[rev-vdW-DF2] Ge2As2Te5 (P-3m1), (0001) biaxial strain, ε_∥ = +2%, ε_⊥ = 0: mean nearest-neighbour (NN) spacing = 2.947 angstrom, shortest center-to-vertex distance in the Ge coordination polyhedron = 2.992 angstrom, longest Ge bond length in the first coordination shell = 3.018 angstrom
[PBEsol] TaSe2, atomically thin sheet, uniaxially strained by -3% along a shortest lattice vector: mean nearest-neighbour (NN) spacing = 2.569 angstrom, out-of-plane distance between the outermost atoms = 3.361 angstrom, shortest center-to-vertex distance in the Se coordination polyhedron = 2.569 angstrom, longest Se bond length in the first coordination shell = 2.594 angstrom, lateral strain ε_lat (in-plane) = 0.954 %
[PBE+D3(BJ)] NbMoS4 (P-6m2), +1.5% uniaxial strain along [11-20], other dimensions held: mean nearest-neighbour (NN) spacing = 2.431 angstrom, shortest center-to-vertex distance in the Nb coordination polyhedron = 2.449 angstrom, longest Nb bond length in the first coordination shell = 2.457 angstrom
[PBE] TaCuS2 (P63mc), (0001) biaxial strain, ε_∥ = +3%, ε_⊥ = 0: mean nearest-neighbour (NN) spacing = 2.354 angstrom, shortest center-to-vertex distance in the S coordination polyhedron = 2.250 angstrom, longest S bond length in the first coordination shell = 2.559 angstrom
[PBEsol] SrMn2As2 (P-3m1), on the lattice of SrMn2P2: mean nearest-neighbour (NN) spacing = 2.443 angstrom, ⟨d⟩ from the As site to its 4 NNs = 2.327 angstrom
[PBE] Na2V2O3S3 (R3), on the lattice of Na2Ta2O3S3: mean nearest-neighbour (NN) spacing = 2.295 angstrom, mean distance between the V site and its first-shell neighbors = 2.106 angstrom
[PBE] NbSi6C7 (R3m), lattice parameters set to GeSi6C7 values: mean nearest-neighbour (NN) spacing = 1.889 angstrom, ⟨d⟩ from the Nb site to its 4 NNs = 2.055 angstrom
[PBEsol] CaCo2Ge2 (I4/mmm), lattice parameters set to CaPd2Ge2 values: mean nearest-neighbour (NN) spacing = 2.564 angstrom, ⟨d⟩ from the Co site to its 4 NNs = 2.380 angstrom